Within GFN1-xTB (tight binding), rhombohedral Ge1 Sn9 (R3m) ((0001)-plane biaxial strain: +3%) is found to have an energy relative to the unstrained cell of 17.38 meV/atom and a mean in-plane stress, positive in tension of 2.716 GPa.
Within r2SCAN+D4, rhombohedral Hg1 Te5 Zn4 (R3m) (under uniaxial strain of -1.5% in the [11̄00] direction) is found to have an energy relative to the unstrained cell of 1.242 meV/atom and a uniaxial stress, positive in tension of -0.891 GPa.
tetragonal Cl5 Fr2 O1 W1 (I4mm) ((001)-plane biaxial strain: +1%) was studied in DFT (PBEsol), where its energy relative to the unstrained cell equals 0.385 meV/atom and its mean in-plane stress, positive in tension equals 0.162 GPa.
monoclinic As2 Ba3 Br3 P1 Sr3 (Cm) ((010)-plane biaxial strain: +1.2%) was studied in DFT (r2SCAN), where its energy relative to the unstrained cell equals 1.754 meV/atom and its mean in-plane stress, positive in tension equals 0.646 GPa.
Within DFT (r2SCAN), CdZn3Se3Te (Cm) (+3% uniaxial strain along [001]) is found to have an energy relative to the unstrained cell of 4.247 meV/atom and a uniaxial stress, positive in tension of 1.783 GPa.
PdPtSn2S8 (P-1) (+2.4% biaxial strain in the (100) plane) was studied in PET-MAD-S 1.6+D3(BJ) (machine-learned potential), where its energy relative to the unstrained cell equals 13.33 meV/atom and its mean in-plane stress, positive in tension equals 4.179 GPa.
Within PET-MAD-S 1.6 (machine-learned potential), ZnAlAsS (R3m) (+3% biaxial strain in the (10-10) plane, other dimensions held) is found to have an energy relative to the unstrained cell of 18.66 meV/atom and a mean in-plane stress, positive in tension of 4.413 GPa.
Within MACE-MPA-0 (machine-learned potential), monoclinic Ba2 Nb2 O7 (C2/m) ([010] axis strained by +3%, remaining dimensions unchanged) is found to have an energy relative to the unstrained cell of 4.252 meV/atom and a uniaxial stress, positive in tension of 2.111 GPa.
Within rigid-ion Morse (force field), rutile germanium oxide (P4₂/mnm) ([110] axis strained by +2.4%, remaining dimensions unchanged) is found to have an energy relative to the unstrained cell of 7.837 meV/atom and a uniaxial stress, positive in tension of 10.64 GPa.
orthorhombic chromium disilicide (Fddd) ((001)-plane biaxial strain: +1%) was studied in r2SCAN+rVV10, where its energy relative to the unstrained cell equals 2.541 meV/atom and its mean in-plane stress, positive in tension equals 3.455 GPa.
monoclinic Bi2 S1 Sb2 Se1 Te4 (Cm) (under uniaxial strain of -2% in the [001] direction) was studied in optPBE-vdW, where its energy relative to the unstrained cell equals 2.032 meV/atom and its uniaxial stress, positive in tension equals -0.982 GPa.
Within PET-OMat-S+D3(BJ) (machine-learned potential), 4H-tin(IV) sulfide (P6₃mc) (under uniaxial strain of -2.4% in the [112̄0] direction) is found to have an energy relative to the unstrained cell of 5.075 meV/atom and a uniaxial stress, positive in tension of -3.013 GPa.